* V3GaN in Cmcm, neutral vacancy on the vanadium sublattice (site 1 of 2), 30-atom supercell, referenced to the pure elements: HSE06 (remark: doubtful: it includes the strain energy of another functional's geometry) defect formation enthalpy ΔHf 2.3 eV
* LaOH in F-43m, neutral Li interstitial, 24-atom supercell, referenced to the pure elements: PBEsol+D3 (remark: doubtful: it includes the strain energy of another functional's geometry) defect formation enthalpy ΔHf 1.0 eV
* Al7P3As4 in P1, neutral Al vacancy (site 6 of 7), 28-atom cell, from the pure elements: r²SCAN defect formation enthalpy ΔHf 4.7 eV
* NaTi5Se8 in C2/m, neutral vacancy on the Se sublattice (site 3 of 4), 28-atom supercell, referenced to the pure elements: PBEsol defect formation enthalpy ΔHf 3.4 eV
* MgY4Rh5 in P4/mmm, neutral vacancy on the Y sublattice (14-fold site), 40-atom supercell, referenced to the pure elements: r²SCAN (remark: doubtful) defect formation enthalpy ΔHf 4.0 eV
* In7AlAs8 in R3m, neutral vacancy on the As sublattice (site 8 of 8), 48-atom supercell, referenced to the pure elements: PBEsol (remark: doubtful) defect formation enthalpy ΔHf 3.2 eV
* YRhBC in P4/nmm, neutral antisite C on the B sublattice, 32-atom supercell, referenced to the pure elements: optB86b-vdW (remark: doubtful: it includes the strain energy of another functional's geometry) defect formation enthalpy ΔHf 0.8 eV
* Ga3Al5PAs7 in Pm, neutral Al vacancy (site 3 of 5), 32-atom cell, from the pure elements: SCAN+rVV10 (remark: doubtful: it includes the strain energy of another functional's geometry) defect formation enthalpy ΔHf 4.6 eV
* Ta3Mo3C4 in P4mm, neutral Ta vacancy (site 2 of 3), 40-atom cell, from the pure elements: HSE06 (remark: doubtful: it includes the strain energy of another functional's geometry) defect formation enthalpy ΔHf 4.3 eV
* Al5AsSb4 in I-4, neutral Al-on-Sb antisite, 40-atom cell, from the pure elements: PBEsol (remark: doubtful) defect formation enthalpy ΔHf 2.6 eV
* CsIrS2 in P63/mmc, neutral Cu interstitial, 32-atom supercell, referenced to the pure elements: LDA (remark: doubtful: it includes the strain energy of another functional's geometry) defect formation enthalpy ΔHf 2.7 eV
* Mg2Zn3SSe4 in R3m, neutral vacancy on the Mg sublattice (site 2 of 2), 40-atom supercell, referenced to the pure elements: r2SCAN+D3(BJ) defect formation enthalpy ΔHf 5.3 eV
* TaWO4 in Cm, neutral W vacancy, 36-atom cell, from the pure elements: r2SCAN+D3(BJ) defect formation enthalpy ΔHf 4.0 eV
* Sc5Si2Sb in Fmmm, neutral vacancy on the Sc sublattice (4-fold site), 32-atom supercell, referenced to the pure elements: PET-MAD-S 1.6 (machine-learned potential) defect formation enthalpy ΔHf 1.9 eV
* ZrNbTe4 in C2/m, neutral antisite Te on the Nb sublattice, 36-atom supercell, referenced to the pure elements: rev-vdW-DF2 (remark: doubtful: it includes the strain energy of another functional's geometry) defect formation enthalpy ΔHf 2.2 eV
* Cs2SnBr4I2 in I4/mmm, neutral vacancy on the Sn sublattice, 36-atom supercell, referenced to the pure elements: PET-OMAD-S (machine-learned potential) defect formation enthalpy ΔHf 3.2 eV
* K2HgSnSe4 in I-42m, neutral K vacancy, 32-atom cell, from the pure elements: PET-OMat-S+D3(BJ) (machine-learned potential) defect formation enthalpy ΔHf 2.9 eV
* ScBi3S6 in P21/m, neutral vacancy on the Bi sublattice (site 1 of 3), 40-atom supercell, referenced to the pure elements: MS-B86bl (remark: doubtful: it includes the strain energy of another functional's geometry) defect formation enthalpy ΔHf 2.0 eV
* ScPd2AgGa2 in P-3m1, neutral vacancy on the Pd sublattice, 36-atom supercell, referenced to the pure elements: rev-vdW-DF2 (remark: doubtful: it includes the strain energy of another functional's geometry) defect formation enthalpy ΔHf 1.6 eV
* YWO4 in C2/c, neutral vacancy on the O sublattice (3-fold site), 24-atom supercell, referenced to the pure elements: BLYP (remark: doubtful: it includes the strain energy of another functional's geometry) defect formation enthalpy ΔHf 5.2 eV
* Hf7ZrN6 in Pm, neutral O interstitial, 28-atom supercell, referenced to the pure elements: SevenNet-l3i5 (machine-learned potential) defect formation enthalpy ΔHf -4.5 eV
* SnGe4SiN8 in F-43m, neutral Si-on-Ge antisite, 28-atom cell, from the pure elements: LDA (remark: doubtful: it includes the strain energy of another functional's geometry) defect formation enthalpy ΔHf -2.2 eV
* La2Cu3PtGe4 in P-4m2, neutral La vacancy, 30-atom cell, from the pure elements: PBEsol defect formation enthalpy ΔHf 4.8 eV
* Cu6SnO8 in Fm-3m, neutral antisite Sn on the Cu sublattice, 30-atom supercell, referenced to the pure elements: HSE06 (remark: doubtful: it includes the strain energy of another functional's geometry) defect formation enthalpy ΔHf -0.6 eV
* Be12Fe in I4/mmm, neutral vacancy on the Fe sublattice, 52-atom host supercell, Be-rich regime: HSE06 (remark: doubtful: it includes the strain energy of another functional's geometry) defect formation enthalpy ΔHf 2.8 eV
* Ta5W2 in R-3m, neutral Ta-on-W antisite, 28-atom cell, W-rich: PET-OMAD-S (machine-learned potential) defect formation enthalpy ΔHf 0.3 eV
* Ta7Mo in P2/m, neutral antisite Ta on the Mo sublattice, 32-atom host supercell, Ta-rich regime: PBEsol defect formation enthalpy ΔHf 0.0 eV
* La8As3P3N in R-3m, neutral vacancy on the La sublattice (5-fold site), 30-atom supercell, referenced to the pure elements: r²SCAN defect formation enthalpy ΔHf 3.3 eV
* Hf8Al2C3N3 in P-3m1, neutral vacancy on the Hf sublattice (next to 3 C), 48-atom supercell, referenced to the pure elements: MACE-MPA-0 (machine-learned potential) defect formation enthalpy ΔHf 4.7 eV
* SrLu2O4 in Cmcm, neutral antisite Lu on the Sr sublattice, 28-atom supercell, referenced to the pure elements: PET-OMat-S (machine-learned potential) defect formation enthalpy ΔHf 0.2 eV
* Y5CN4 in R-3m, neutral vacancy on the Y sublattice (site 1 of 3), 30-atom supercell, referenced to the pure elements: r²SCAN defect formation enthalpy ΔHf 9.0 eV
* Sc8As3Te4S in R-3m, neutral vacancy on the As sublattice, 32-atom supercell, referenced to the pure elements: vdW-DF3-opt1 (remark: doubtful: it includes the strain energy of another functional's geometry) defect formation enthalpy ΔHf 4.1 eV